First-principles data

1. Au5Zn3 (P4/mmm): MACE-MPA-0 (machine-learned potential) (remark: without LO-TO splitting) highest zone-center phonon frequency 141 cm-1
2. W2Ru5Ir (Amm2): MACE-MPA-0 (machine-learned potential) (remark: without LO-TO splitting) highest zone-center phonon frequency 206 cm-1
3. ordered Ta0.5Nb0.5Mo (Pmmm): DFT (r2SCAN) (remark: without LO-TO splitting) highest zone-center phonon frequency 256 cm-1
4. C28H22O2S4 (P21/c), external pressure of 1 GPa: rVV10 (remark: without LO-TO splitting) highest zone-center phonon frequency 3167 cm-1
5. Cd2Pb3S3Se2 (Imm2): PET-OMat-S (machine-learned potential) (remark: without LO-TO splitting) highest zone-center phonon frequency 227 cm-1
6. ZnHg3TeSe3 (Cm): PET-OMat-S+D3(BJ) (machine-learned potential) (remark: without LO-TO splitting) highest zone-center phonon frequency 192 cm-1
7. MoAu5 (P-62m): EAM (force field) (remark: without LO-TO splitting) highest zone-center phonon frequency 138 cm-1
8. C22H14N2 (P21/c): HSE06+D3(BJ) (remark: without LO-TO splitting) highest zone-center phonon frequency 3618 cm-1
9. AlB2-type hafnium diboride (P6/mmm), under uniaxial strain of +3% in the [0001] direction, other dimensions fixed: AM05 (remark: without LO-TO splitting) highest zone-center phonon frequency 839 cm-1
10. BeO (P42/mnm), -1% biaxial strain in the (001) plane: PET-OMAD-S+D3(BJ) (machine-learned potential) (remark: without LO-TO splitting) highest zone-center phonon frequency 977 cm-1; vs expt.: unstrained BeO (bromellite, P63mc): highest zone-centre phonon = 1097 cm⁻¹ (Raman)
11. CdBe4SSe4 (R3m): PET-OMat-S (machine-learned potential) (remark: without LO-TO splitting) highest zone-center phonon frequency 604 cm-1
12. Ta8W (I4/mmm): EAM (force field) (remark: without LO-TO splitting) highest zone-center phonon frequency 160 cm-1
13. YNiSi (I41md): SevenNet-0 (machine-learned potential) (remark: without LO-TO splitting) highest zone-center phonon frequency 337 cm-1
14. Cu8Ge (I4/mmm): PET-OMat-S (machine-learned potential) (remark: without LO-TO splitting) highest zone-center phonon frequency 206 cm-1
15. WRuNi2 (I4/mmm): DFT (PBEsol) (remark: without LO-TO splitting) highest zone-center phonon frequency 245 cm-1
16. HfZn3Ga3 (R-3m): PET-MAD-S 1.6 (machine-learned potential) (remark: without LO-TO splitting) highest zone-center phonon frequency 231 cm-1